reaction Ru(CH2CHCHCH2)(PhEt)* + O* → Ru(PhEt)* + CH2CHCHCH2O* on Ru(10-11), PhEt: ethylbenzene by rev-vdW-DF2 (remark: the barrier may be far too high, as the path may not begin at the reactant's lowest pose; an earlier saddle may be higher) => ruthenium-carbon distance in the activated complex (bond being broken) 2.75 angstrom, transition-state C–O distance for the bond being formed 2.01 angstrom, TS imaginary mode frequency with a frozen slab (absolute value) 387 cm^-1, Bader charge on the adsorbate in the transition state (net) -1.14 e, ΔZPE‡ (forward) 0.03 eV